First-principles data

We ran DFT (r2SCAN) on KBaBi (F-43m) and found that its theoretical bandgap energy is 1.12 eV.
We ran DD-RSH-CAM with spin-orbit coupling on MgLi2Se2 (P-3m1, #164) and found that its theoretical bandgap energy is 4.36 eV.
When Ga2GeTe4 (I4, #79) is calculated with hybrid DFT (HSE06), the theoretical bandgap energy is 0.99 eV.
We ran hybrid DFT (HSE06) on Al2SiTe (I-42d, #122) and found that its theoretical bandgap energy is 1.59 eV.
We ran r2SCAN+rVV10 on ZrBiYO4Se (R3m, #160) and found that its theoretical bandgap energy is 2.80 eV.
When Al7O3(PO4)5 (C2) is calculated with hybrid DFT (HSE06), the theoretical bandgap energy is 7.06 eV.
We ran r2SCAN+rVV10 on Ba2TlF7 (P21/c, #14) and found that its theoretical bandgap energy is 4.27 eV.
When Fe2CoS3 (Imm2, #44) is calculated with DFT (r2SCAN), the theoretical bandgap energy is 0.40 eV.
When Ga2HgCs4GeTe8 (Cc, #9) is calculated with hybrid DFT (HSE06), the theoretical bandgap energy is 0.90 eV.
We ran hybrid DFT (HSE06) on rock-salt BaO (Fm-3m) and found that its theoretical bandgap energy is 3.32 eV. In experiments on BaO (Fm-3m), the band gap is 4.2 eV (single crystal).
When GaLaAs2 (Cmc21, #36) is calculated with DD-r2SCANH with spin-orbit coupling, the theoretical bandgap energy is 0.94 eV.
We ran r2SCAN+D4 on Li4Ag2Te3 (P-3m1) and found that its theoretical bandgap energy is 1.72 eV.
When Sc2Mg2O (Fd-3m) is calculated with r2SCAN+rVV10, the theoretical bandgap energy is 0.00 eV.
When Th4TiGe4MoN14 (P-4, #81) is calculated with hybrid DFT (HSE06), the theoretical bandgap energy is 3.01 eV.
We ran HSE06+D3 on BiSbOSe2 (C2/m, #12) and found that its theoretical bandgap energy is 1.20 eV.
We ran hybrid DFT (HSE06) on HgCl2 (Cmce, #64) and found that its theoretical bandgap energy is 4.09 eV. As measured, HgCl2 (Pnma) has a band gap of 4.4 eV.
When HfMg2N2 (P63mc, #186) is calculated with r2SCAN+rVV10, the theoretical bandgap energy is 0.00 eV.
When SnRbCs3O4 (P21/c, #14) is calculated with hybrid DFT (HSE06), the theoretical bandgap energy is 3.93 eV.
When VTi2CrO5N (P1, #1) is calculated with hybrid DFT (HSE06), the theoretical bandgap energy is 1.25 eV.
When scheelite-type LuLiF4 is calculated with DFT (r2SCAN), the theoretical bandgap energy is 8.05 eV. Experimentally, it has a band gap of 10.4 eV (scheelite, single crystal).
We ran revTPSS on ScOsSi3 (Cmmm) and found that its theoretical bandgap energy is 0.00 eV.
When SrThAsP (R3m) is calculated with DD-RSH-CAM with spin-orbit coupling, the theoretical bandgap energy is 0.57 eV.
We ran DFT (r2SCAN) on LiSi6C6 (P3m1, #156) and found that its theoretical bandgap energy is 1.28 eV.
We ran DFT (r2SCAN) on Ti2KCs5O7 (P-1, #2) and found that its theoretical bandgap energy is 4.09 eV.
When Al8MgNO13F3 (P-1, #2) is calculated with hybrid DFT (HSE06), the theoretical bandgap energy is 0.00 eV.
When TiO2 (Pbcn, #60) is calculated with hybrid DFT (HSE06), the theoretical bandgap energy is 3.63 eV. In experiments on TiO2 (phase not stated), the band gap is 3.03 eV (0 K, direct).
We ran DFT (r2SCAN) on Cu2LiPSe4 (I-42m, #121) and found that its theoretical bandgap energy is 1.13 eV.
We ran hybrid DFT (HSE06) on HfAl4C4 (R3m) and found that its theoretical bandgap energy is 0.00 eV.
We ran HSEsol on CuNOF4 (Cc, #9) and found that its theoretical bandgap energy is 4.07 eV.
When ScCr(BO3)2 (R-3) is calculated with hybrid DFT (HSE06), the theoretical bandgap energy is 4.59 eV.
When MgHg4S5 (I-4m2) is calculated with hybrid DFT (HSE06), the theoretical bandgap energy is 0.96 eV.
When NaMoO6Br (P21212, #18) is calculated with DD-r2SCANH with spin-orbit coupling, the theoretical bandgap energy is 4.72 eV.